Mg2In6Ga (C2/m) by r2SCAN → absolute value of the nuclear quadrupole coupling constant of gallium 14.3 MHz, highest NQR transition frequency for Ga 7.22 MHz
La4Co2Ni (I-42d) by r2SCAN → absolute value of the nuclear quadrupole coupling constant of cobalt 81.4 MHz, highest NQR transition frequency for Co 17.1 MHz, electric field gradient Vzz at Ni -6.61 ×10²¹ V/m², electric field gradient asymmetry η at the nickel nucleus 0.00, absolute value of the nuclear quadrupole coupling constant of nickel 25.9 MHz, highest NQR transition frequency for Ni 12.9 MHz
Nb2NiRh3 (Cmmm) by r2SCAN → absolute value of the nuclear quadrupole coupling constant of nickel 8.38 MHz, highest NQR transition frequency for Ni 4.32 MHz
Cu4Au2Zn (I4/mmm) by r2SCAN → absolute value of the nuclear quadrupole coupling constant of zinc 6.96 MHz, highest NQR transition frequency for Zn 2.09 MHz
BaSrCu2Ge2 (P-3m1) by r2SCAN → absolute value of the nuclear quadrupole coupling constant of strontium 25.5 MHz, highest NQR transition frequency for Sr 4.26 MHz, electric field gradient Vzz at Cu 3.69 ×10²¹ V/m², electric field gradient asymmetry η at the copper nucleus 0.00, absolute value of the nuclear quadrupole coupling constant of copper 19.6 MHz, highest NQR transition frequency for Cu 9.81 MHz
LaScS3 (Pnma) by r2SCAN → absolute value of the nuclear quadrupole coupling constant of scandium 7.97 MHz, highest NQR transition frequency for Sc 1.70 MHz
Ir3ZnGa2 (P4/mmm) by r2SCAN → absolute value of the nuclear quadrupole coupling constant of gallium 0.940 MHz, highest NQR transition frequency for Ga 0.470 MHz
CsNiRhBr6 (P312) by r²SCAN+U+rVV10 → absolute value of the nuclear quadrupole coupling constant of nickel 1.95 MHz, highest NQR transition frequency for Ni 0.977 MHz, electric field gradient Vzz at Rh 1.12 ×10²¹ V/m², electric field gradient asymmetry η at the rhodium nucleus 0.00, electric field gradient Vzz at Br 32.7 ×10²¹ V/m², electric field gradient asymmetry η at the bromine nucleus 0.92
ordered Rb0.5Li0.5GaBr4 (R-3) by r²SCAN+rVV10 → absolute value of the nuclear quadrupole coupling constant of lithium 0.0090 MHz, highest NQR transition frequency for Li 0.0045 MHz, electric field gradient Vzz at Ga -0.31 ×10²¹ V/m², electric field gradient asymmetry η at the gallium nucleus 0.00, absolute value of the nuclear quadrupole coupling constant of gallium 1.29 MHz, highest NQR transition frequency for Ga 0.644 MHz
Ba2InGaN (P21/m) by r²SCAN+rVV10 → absolute value of the nuclear quadrupole coupling constant of gallium 59.5 MHz, highest NQR transition frequency for Ga 30.9 MHz, electric field gradient Vzz at N 1.34 ×10²¹ V/m², electric field gradient asymmetry η at the nitrogen nucleus 0.89, absolute value of the nuclear quadrupole coupling constant of nitrogen 0.662 MHz, highest NQR transition frequency for N 0.644 MHz
CaLaZn2Ga2 (P-3m1) by r2SCAN → absolute value of the nuclear quadrupole coupling constant of lanthanum 10.6 MHz, highest NQR transition frequency for La 2.27 MHz, electric field gradient Vzz at Zn 8.10 ×10²¹ V/m², electric field gradient asymmetry η at the zinc nucleus 0.00, absolute value of the nuclear quadrupole coupling constant of zinc 23.9 MHz, highest NQR transition frequency for Zn 7.16 MHz
NaCrAsO (Pmma) by r2SCAN → absolute value of the nuclear quadrupole coupling constant of chromium 29.9 MHz, highest NQR transition frequency for Cr 15.3 MHz, electric field gradient Vzz at As -12.1 ×10²¹ V/m², electric field gradient asymmetry η at the arsenic nucleus 0.86, absolute value of the nuclear quadrupole coupling constant of arsenic 91.0 MHz, highest NQR transition frequency for As 50.8 MHz